Simulation summary

Within VASP (PBE, half hole), the +1.5%-strained surface with H$_3$CO–Si(O)(O)–Si–NH$_2$ dimers is found to have an O(1s) core-electron binding energy shift of 0.49 eV and a ΔBE(Si 2p, left atom) of 2.62 eV.
Within Quantum ESPRESSO (PBE, equivalent core), the NC–Si(μ-NH)Si–OH dimer is found to have an O(1s) core-electron binding energy shift of -0.04 eV, a N(1s) core-electron binding energy shift of -1.05 eV, a ΔBE(Si 2p, left atom) of 1.37 eV and a Si 2p core-level shift of the right atom of 1.35 eV.
Within Quantum ESPRESSO (PBE, equivalent core), the +1.5%-strained surface with H$_3$C–Si(NH)–Si–OH dimers is found to have an O(1s) core-electron binding energy shift of -0.12 eV and a ΔBE(Si 2p, left atom) of 0.40 eV.
the Si–O–Si(O)(O) dimer capped with HO (left) and NH$_2$ (right) at +0.5% applied strain was studied in r2SCAN ΔSCF with a full core hole, where its O(1s) core-electron binding energy shift equals -0.51 eV and its Si 2p core-level shift of the right atom equals 3.53 eV.
the H$_3$CO–Si–Si(O)–Br surface dimer under +1.5% strain was studied in VASP (PBE, half hole), where its O(1s) core-electron binding energy shift equals -0.80 eV.
H3CO–Si(NH)(O)–S–Si–H dimers at +1.5% strain was studied in Quantum ESPRESSO (PBE, equivalent core), where its O(1s) core-electron binding energy shift equals 0.44 eV and its ΔBE(Si 2p, left atom) equals 3.21 eV.
HO–Si(O)(O)–Si–SH dimers was studied in r2SCAN ΔSCF with a full core hole, where its O(1s) core-electron binding energy shift equals 0.46 eV, its ΔBE(Si 2p, left atom) equals 2.54 eV and its Si 2p core-level shift of the right atom equals 0.75 eV.
the dimer structure with H$_2$N–Si–NH–Si(O)–H bonding was studied in VASP (PBE, half hole), where its O(1s) core-electron binding energy shift equals -1.36 eV, its ΔBE(Si 2p, left atom) equals 1.16 eV and its Si 2p core-level shift of the right atom equals 1.33 eV.
Within Quantum ESPRESSO (PBE, equivalent core), the Si–NH–Si(O)(O) dimer functionalized with H$_3$C– (left) and –CH$_3$ (right) at +2% applied strain is found to have an O(1s) core-electron binding energy shift of -0.26 eV and a Si 2p core-level shift of the right atom of 3.13 eV.
Within r2SCAN ΔSCF with a full core hole, the H$_3$CO–Si(O)(O)–O–Si–CCH dimer configuration under an applied strain of +1% is found to have an O(1s) core-electron binding energy shift of 0.28 eV and a Si 2p core-level shift of the right atom of 1.44 eV.
Within Quantum ESPRESSO (PBE, equivalent core), the H–Si–Si–OH dimer with S inserted into the dimer bond (+0.5% applied strain) is found to have an O(1s) core-electron binding energy shift of 0.08 eV and a ΔBE(Si 2p, left atom) of 0.49 eV.
Within VASP (PBE, half hole), the oxygen-bridged dimer Cl-Si(O)(O)-O-Si-CH$_3$ strained by +0.5% is found to have an O(1s) core-electron binding energy shift of -0.41 eV and a Si 2p core-level shift of the right atom of 1.21 eV.